crystal, space group, case, method, result
HgCd4Te5, I-4, -, PET-OMat-S (machine-learned potential), volume 36.5 A^3/atom
Zr2TaNbSi4, P2/m, +2% biaxial strain in the (100) plane, GGA-PBEsol, electronic DOS in a window of about ±0.2 eV centered on the Fermi energy 0.550 states/eV per atom; elastic strain energy 3.672 meV atom⁻¹; average in-plane stress (σ_xx + σ_yy)/2 (tensile > 0) 1.818 GPa
In3GaN4, "Pm, #6", "[010], [100] shear strain component = +2.4%", r2SCAN meta-GGA, mean nearest-neighbour distance 2.054 Å; minimum first-shell coordination distance d_min of Ga 1.951 Å; largest Ga–ligand distance in the first coordination shell 2.043 Å
In2GaP3, "P3m1, #156", at the lattice parameters of In2GaAs3, GGA-PBE, mean nearest-neighbour distance 2.576 Å; mean P-site bond distance (CN = 4) 2.621 Å